Calculated properties

Crystal & Symmetry & Case & Theory & Remark & Result \\
\hline
Nb$_{3}$Ni & Pm-3n & neutral vacant Ni site (VNi), 32-atom cell & r2SCAN & - & mean density of states in a window of roughly ±0.4 eV centred on E$_{F}$ 1.096 states/eV per atom \\
Hf2Ni2GaSb & I-42d & - & SevenNet-l3i5 (machine-learned potential) & - & volume 18.3 Å³/atom \\
La2Cr2CSi2 & I4/mmm & (100) surface, 4.0 Å film & PBEsol+DMFT & - & theoretical bandgap energy 0.00 eV \\
(100) Si$_{4}$CGe$_{3}$ surface & I-42m & 7.9 Å film & r2SCAN & - & VBM depth below vacuum 4.92 eV \\
(100) In$_{5}$N$_{2}$P$_{2}$Sb surface & I-4m2 & 7.8 Å film & r2SCAN & doubtful: it includes the strain energy of another functional's geometry & γ$_{surf}$ 0.54 J/m² \\
ZrTa$_{3}$Ga$_{2}$ & Fmm2 & - & PET-OMAD-S (machine-learned potential) & - & volume 17.2 Å³/atom \\
matlockite-type bismuth(III) oxychloride & - & 2D sheet, 2 layers & r2SCAN+D3(BJ) & - & energy of cleavage 0.44 J/m² \\
AgNCO & P21/m & Se substituting for O, 1 in 8 & r2SCAN+D3(BJ) & - & cell length a 3.376 Å; unit-cell edge length b 6.295 Å; c 5.645 Å; average distance from the dopant atom to the nearest neighboring atom 1.747 Å; lattice volume change on a per-atom basis 5.486 % \\
Mn$_{4}$Ir$_{2}$Co$_{4}$NiPdGa$_{4}$ & I-42m & - & r2SCAN & - & volume 12.7 Å³/atom \\
Sn$_{2}$TeSe$_{6}$ & - & neutral Te antisite on the Sn site (TeSn) in a sheet, 27-atom cell & HLE17 & - & CBM depth below vacuum 6.16 eV \\
(100) Sr$_{3}$In$_{2}$Sn$_{2}$ surface & Immm & 11.4 Å film & HSE06 & - & theoretical bandgap energy 0.00 eV \\
Hf$_{2}$GaC & R3m & neutral vacant Hf site (VHf) (site 2 of 2), 28-atom cell & WC & - & mean density of states in a window of roughly ±0.4 eV centred on E$_{F}$ 0.448 states/eV per atom \\